cadmium indium tin arsenide (CdIn2SnAs4) (I-42m, No. 121) was studied in r2SCAN+rVV10, where its DOS(EF) (with SOC) equals 0.001 per eV per atom.
Ag1 Cu1 Hg1 S4 Sn1 (I-4, No. 82) was studied in HSE06 + SOC, where its undoped a-axis Seebeck coefficient at 600 K equals -412 μV K⁻¹, its undoped a-axis Seebeck coefficient at 900 K equals -256 μV K⁻¹, its Seebeck tensor component Scc at 600 K without doping equals -420 μV K⁻¹ and its Seebeck tensor component Scc at 900 K without doping equals -265 μV K⁻¹.
Within r2SCAN meta-GGA, P2 S6 Sr2 (P21/c, No. 14) is found to have a square root of the a-axis mean-square displacement of S at 298 K of 0.123 Å, an rms displacement u_rms of S along [010] at T = 298 K of 0.120 Å and an rms vibrational amplitude of sulfur in the c direction at 298 K of 0.117 Å.
Electrons in CaMg2SbAs (P3m1) was studied in r2SCAN + SOC, where its maximum power factor divided by relaxation time at room temperature equals 20 ×10¹⁰ W/(m K² s), its maximum power factor divided by relaxation time at 600 K equals 51 ×10¹⁰ W/(m K² s) and its maximum power factor divided by relaxation time at 900 K equals 82 ×10¹⁰ W/(m K² s).
Within r2SCAN + SOC, mobile holes (h⁺) in Sc1 Se3 Si1 (R-3, No. 148) (remark: The undoped crystal's own electrons and holes change the coefficient by 10 μV/K or more up to 10¹⁸ per cm³ at 900 K, and the second set's often at heavier doping and lower temperature too. Those values hang on the gap, and on giving electrons and holes the same relaxation time. r2SCAN usually makes a gap too narrow. HSE06 gives these bands a gap of 2.02 eV) is found to have a S (300 K, doping 1e+18 cm⁻³) of 702 μV K⁻¹, a S (300 K, doping 1e+19 cm⁻³) of 503 μV K⁻¹, a S (300 K, doping 1e+20 cm⁻³) of 307 μV K⁻¹ and a S (300 K, doping 1e+21 cm⁻³) of 128 μV K⁻¹.
CaBiO3 (R3) (at 600 K) was studied in r2SCAN meta-GGA, where its lattice contribution to the thermal conductivity equals 1.9 W/m-K, its κ_lat without phonon-isotope scattering equals 1.9 W/m-K, its lattice thermal conductivity at a grain size of 100 nm equals 1.6 W/m-K, its thermal diffusivity of the lattice equals 0.73 mm²/s, its volumetric heat capacity at constant volume equals 2.66 MJ/(m³ K) and its heat-capacity-weighted anharmonic phonon linewidth as a percentage of frequency equals 6.9.
Within HSE06 + SOC, silver gold chloride (AgAuCl4) (C2/c, No. 15) is found to have an undoped conductivity σ divided by scattering time τ at 900 K of 8.3e-05 ×10¹⁸ per Ω m s.
Mobile holes (h⁺) in C1 F1 N2 Y1 (P21/m, No. 11) was studied in r2SCAN + SOC, where its peak relaxation-time-normalized power factor at room temperature with S at least 100 μV K⁻¹ in absolute value equals 9.6 ×10¹⁰ W/(m K² s).